Sr3FeNb2O9 in #164 by PBE+U → unit cell dimension a 5.730 Å, unit-cell parameter c 7.032 Å
cubic zirconia by DFT-PBE → unit cell dimension a 5.117 Å, mass per unit volume 6.110 g/cm3, mean NN distance 2.216 Å, shortest distance between zirconium and a neighbouring atom 2.216 Å; vs experimental value: a = 5.1 Å (fluorite), density = 5.9 g/cm³ (cubic, stabilised with CaO)
Mn9InGa2 in #189 by DFT-PBEsol (remark: doubtful) → unit cell dimension a 4.505 Å, unit-cell parameter c 8.082 Å, mass per unit volume 8.750 g/cm3, mean NN distance 2.446 Å, minimum first-shell coordination distance d_min of In 2.601 Å, distance from indium to the furthest atom in its first coordination sphere 2.654 Å
Eu2Co15Ga2 in #166 by PBE+U → unit cell dimension a 8.475 Å, unit-cell parameter c 12.26 Å
Bi2FeAlO6 in P4/mmm, at 3 GPa by DFT-PBE → unit cell dimension a 3.786 Å, unit-cell parameter c 7.668 Å, mass per unit volume 9.015 g/cm3, mean NN distance 2.048 Å, minimum first-shell coordination distance d_min of Al 1.885 Å, distance from aluminum to the furthest atom in its first coordination sphere 1.893 Å
ZnSn3O4 in P4mm, at 3 GPa by PBE+D3(BJ) → unit cell dimension a 5.337 Å, unit-cell parameter c 4.409 Å, mass per unit volume 6.419 g/cm3, mean NN distance 2.087 Å, minimum first-shell coordination distance d_min of Zn 2.017 Å, distance from zinc to the furthest atom in its first coordination sphere 2.017 Å
tantalum pentoxide in #12, (001) in-plane biaxial strain of -1.5% by DFT (LDA) → unit cell dimension a 6.968 Å, cell parameter along the b axis 7.432 Å, unit-cell parameter c 3.816 Å, mass per unit volume 8.092 g/cm3, mean NN distance 1.902 Å, minimum first-shell coordination distance d_min of Ta 1.880 Å; vs experimental value: unstrained Ta2O5 (rhombic): density = 8.2 g/cm³
SiGe in #186 by DFT-PBEsol → unit cell dimension a 3.920 Å, unit-cell parameter c 12.88 Å, mass per unit volume 3.904 g/cm3, mean NN distance 2.397 Å, minimum first-shell coordination distance d_min of Si 2.382 Å, distance from silicon to the furthest atom in its first coordination sphere 2.423 Å
Pb2HfNbO6 in P4mm, at 10 GPa by DFT-PBE → unit cell dimension a 4.048 Å, unit-cell parameter c 8.114 Å, mass per unit volume 9.763 g/cm3, mean NN distance 2.154 Å, average Nb-site bond length (6 nearest neighbors) 2.015 Å
elpasolite CLYC in #225 by DFT-PBEsol → unit cell dimension a 10.36 Å, mass per unit volume 3.435 g/cm3, mean NN distance 2.792 Å; vs experimental value: a = 10.479 Å (elpasolite (cubic K2NaAlF6 type), powder X-ray diffraction), density = 3.31 g/cm³
TiTa2NbC4 in #12, +2% strain applied along the [100] axis by DFT-r2SCAN → unit cell dimension a 10.62 Å, cell parameter along the b axis 3.127 Å, unit-cell parameter c 5.423 Å, mass per unit volume 10.32 g/cm3, mean NN distance 2.205 Å, minimum first-shell coordination distance d_min of C 2.194 Å
WSSe in #187, (0001) in-plane biaxial strain of +3% by PBE+D3(BJ) → unit cell dimension a 3.309 Å, unit-cell parameter c 24.67 Å, mass per unit volume 8.373 g/cm3, mean NN distance 2.482 Å, minimum first-shell coordination distance d_min of W 2.434 Å, distance from tungsten to the furthest atom in its first coordination sphere 2.547 Å
Ge2SnMgO4 in #99, at a pressure of 3 GPa by rVV10 → unit cell dimension a 3.793 Å, unit-cell parameter c 8.233 Å, mass per unit volume 4.939 g/cm3, mean NN distance 2.077 Å, minimum first-shell coordination distance d_min of Ge 2.111 Å, distance from germanium to the furthest atom in its first coordination sphere 2.124 Å
RuO4 in P-43n, -1.2% biaxial strain in the (111) plane by r2SCAN+D3(BJ) → unit cell dimension a 8.294 Å, mass per unit volume 3.845 g/cm3, mean NN distance 1.688 Å, minimum first-shell coordination distance d_min of Ru 1.688 Å, distance from ruthenium to the furthest atom in its first coordination sphere 1.688 Å, strain perpendicular to the (111) plane 0.689 %; vs experimental value: unstrained RuO4 (phase not stated): density = 3.28 g/cm³
Mn2SSe in #156 by DFT-PBEsol (remark: not the ground state) → unit cell dimension a 4.025 Å, unit-cell parameter c 6.532 Å, mass per unit volume 4.002 g/cm3, mean NN distance 2.426 Å
AuIn4 in #68, (010) in-plane biaxial strain of +1% by DFT-r2SCAN → unit cell dimension a 6.494 Å, cell parameter along the b axis 11.91 Å, unit-cell parameter c 6.491 Å, mass per unit volume 8.680 g/cm3, mean NN distance 2.867 Å, minimum first-shell coordination distance d_min of Au 2.867 Å
GaAl3O6 in #6 by DFT-PBEsol → unit cell dimension a 5.294 Å, cell parameter along the b axis 3.056 Å, unit-cell parameter c 6.102 Å, mass per unit volume 4.333 g/cm3, mean NN distance 1.879 Å, β (conventional cell) 106.8 deg
SnGe3 in R3m, +1% biaxial strain in the (0001) plane by DFT-PBEsol → unit cell dimension a 4.212 Å, unit-cell parameter c 20.39 Å, mass per unit volume 5.352 g/cm3, mean NN distance 2.517 Å, minimum first-shell coordination distance d_min of Ge 2.457 Å, distance from germanium to the furthest atom in its first coordination sphere 2.650 Å
In3AlN2Sb2 in #25, -2.4% strain applied along the [010] axis by DFT-PBEsol → unit cell dimension a 3.298 Å, cell parameter along the b axis 4.186 Å, unit-cell parameter c 12.64 Å, mass per unit volume 6.115 g/cm3, mean NN distance 2.261 Å, minimum first-shell coordination distance d_min of Sb 2.686 Å
HfAl in #187, +1% strain applied along the [1-100] axis by DFT-PBEsol → unit cell dimension a 3.043 Å, unit-cell parameter c 4.813 Å, mass per unit volume 8.910 g/cm3, mean NN distance 2.971 Å, minimum first-shell coordination distance d_min of Hf 2.971 Å, distance from hafnium to the furthest atom in its first coordination sphere 3.043 Å; vs experimental value: unstrained HfAl (Bf type, Cmcm): density = 8.97 g/cm³ (powder, directly measured density)
Ga4AsSb3 in R3m, +4.5% biaxial strain in the (0001) plane by DFT-PBEsol → unit cell dimension a 4.444 Å, unit-cell parameter c 81.30 Å, mass per unit volume 5.153 g/cm3, mean NN distance 2.603 Å, minimum first-shell coordination distance d_min of Ga 2.459 Å, distance from gallium to the furthest atom in its first coordination sphere 2.698 Å
NbWS4 in P-6m2, at 1 GPa by PBE+D3(BJ) → unit cell dimension a 3.213 Å, unit-cell parameter c 11.86 Å, mass per unit volume 6.343 g/cm3, mean NN distance 2.431 Å, average Nb-site bond length (6 nearest neighbors) 2.445 Å
HfWN2 in P-6, +0.8% biaxial strain in the (0001) plane by DFT-PBE → unit cell dimension a 5.296 Å, unit-cell parameter c 5.833 Å, mass per unit volume 13.73 g/cm3, mean NN distance 2.110 Å, minimum first-shell coordination distance d_min of W 2.027 Å, distance from tungsten to the furthest atom in its first coordination sphere 2.164 Å
ZrSnSi2O8 in #71, (001) in-plane biaxial strain of -1.5% by DFT-PBEsol → unit cell dimension a 5.799 Å, cell parameter along the b axis 6.265 Å, unit-cell parameter c 6.514 Å, mass per unit volume 5.531 g/cm3, mean NN distance 1.821 Å, minimum first-shell coordination distance d_min of Zr 2.017 Å
TaMoSe4 in #187 by PBE+D3(BJ) → unit cell dimension a 3.352 Å, unit-cell parameter c 12.66 Å, mass per unit volume 7.990 g/cm3, mean NN distance 2.560 Å, minimum first-shell coordination distance d_min of Se 2.541 Å, distance from selenium to the furthest atom in its first coordination sphere 2.580 Å
Na2PF in P3, -1.5% uniaxial strain along [0001] by DFT-PBEsol → unit cell dimension a 6.591 Å, unit-cell parameter c 5.933 Å, mass per unit volume 2.142 g/cm3, mean NN distance 2.183 Å, minimum first-shell coordination distance d_min of P 1.897 Å, distance from phosphorus to the furthest atom in its first coordination sphere 2.078 Å
Ag5FeO4 in Aea2 by PBE+U → unit cell dimension a 5.612 Å, cell parameter along the b axis 9.750 Å, unit-cell parameter c 11.25 Å
AgCu6In5 in #156, at a pressure of 8 GPa by DFT-r2SCAN → unit cell dimension a 2.969 Å, unit-cell parameter c 25.52 Å, mass per unit volume 9.061 g/cm3, mean NN distance 2.576 Å, minimum first-shell coordination distance d_min of Ag 2.626 Å, distance from silver to the furthest atom in its first coordination sphere 2.969 Å
MgV6As3P in #187 by DFT-PBE → unit cell dimension a 7.494 Å, unit-cell parameter c 3.338 Å
Zr5C2N3 in #12, -0.75% strain applied along the [100] axis by DFT-r2SCAN → unit cell dimension a 10.30 Å, cell parameter along the b axis 4.635 Å, unit-cell parameter c 7.323 Å, mass per unit volume 6.978 g/cm3, mean NN distance 2.296 Å, minimum first-shell coordination distance d_min of Zr 2.287 Å
Rb3YV2O8 in #164 by PBE+U → unit cell dimension a 6.083 Å, unit-cell parameter c 8.018 Å
Ag2Co2AlGaO6 in #25, spin polarization neglected by DFT-PBE → unit cell dimension a 3.294 Å, cell parameter along the b axis 3.811 Å, unit-cell parameter c 10.94 Å, mass per unit volume 6.366 g/cm3, mean NN distance 1.989 Å